Simulation summary

In3PO7 [No. 160] by AM05 -> mean electron effective mass 0.29 electron masses
Cd2Zn3SSe4 [R3m] by vdW-DF2 -> mean electron effective mass 0.09 electron masses
CdCa2O3 [No. 71] by mBJ -> mean electron effective mass 0.46 electron masses
Mg3Nb2O8 [R-3m] by DFT (r2SCAN) (remark: doubtful) -> mean electron effective mass 2.40 electron masses
LaRbK2I6 [No. 146] by DFT (PBEsol) (remark: doubtful) -> mean electron effective mass 3.15 electron masses
SnRb2TeO6 [No. 146] by r2SCAN+D3(BJ) -> mean electron effective mass 0.45 electron masses
Pb4MgS4Se [No. 12] by DFT (r2SCAN) -> mean electron effective mass 0.24 electron masses
BeCd2S2Se [I-4m2] by DFT (PBEsol) -> mean electron effective mass 0.15 electron masses
TiSi3C4 [P3m1] by DFT (PBEsol) -> mean electron effective mass 1.03 electron masses
CdAl2GeSbAs3 [Cm] by DFT (LDA) (remark: doubtful) -> mean electron effective mass 0.07 electron masses
Si3H12GaN [No. 160] by r2SCAN+D3(BJ) -> mean electron effective mass 1.15 electron masses
CsLuS2O8 [P-3m1] by DFT (r2SCAN) -> mean electron effective mass 0.67 electron masses
Cu2Sc2Sr3O5Se2 [No. 139] by DFT (LDA) -> mean electron effective mass 0.27 electron masses
AlGa2InP3Sb [No. 8] by SG4 -> mean electron effective mass 0.18 electron masses
ZnCd3SeTe3 [No. 160] by optB88-vdW (remark: doubtful: the gap is so narrow that the bands may be inverted) -> mean electron effective mass 0.04 electron masses
CdMgSrAs2O8 [No. 146] by AK13 -> mean electron effective mass 0.50 electron masses
CdAgI3 [No. 12] by DFT (PBEsol) -> mean electron effective mass 0.20 electron masses
SnPb2F8 [No. 12] by DFT (PBEsol) -> mean electron effective mass 0.93 electron masses
Sr4AsP11 [P1] by TM (remark: doubtful) -> mean electron effective mass 0.54 electron masses
Rb2K3AgO2Te [Pmm2] by hybrid DFT (HSE06) -> mean electron effective mass 0.58 electron masses
ZnLaCaSbO6 [No. 8] by HISS+SOC -> mean electron effective mass 0.44 electron masses
Cu2CdGeS4 [I-42m] by DFT (PBEsol) -> mean electron effective mass 0.08 electron masses
Na4GaBr5 [I4/m] by LAK -> mean electron effective mass 0.47 electron masses
half-Heusler GaPtTa by DFT (PBEsol) -> mean electron effective mass 0.19 electron masses
Ti2Pt2GeC [R3m] by DFT (LDA) -> mean electron effective mass 0.57 electron masses
KCsS [No. 166] by vdW-DF -> mean electron effective mass 0.36 electron masses
CaSrRa2Br8 [No. 12] by DFT (r2SCAN) -> mean electron effective mass 0.32 electron masses
GaNa2F5 [No. 123] by HISS -> mean electron effective mass 0.59 electron masses
Bi4SnSe7 [No. 164] by HLE17 -> mean electron effective mass 0.22 electron masses
ScSbCr2O6 [No. 146] by HISS (remark: not the ground state; doubtful) -> mean electron effective mass 1.39 electron masses
Ra4SbP3H4 [No. 160] by DFT (r2SCAN) -> mean electron effective mass 0.51 electron masses
YAuSSe [Cmm2] by BEEF-vdW -> mean electron effective mass 0.21 electron masses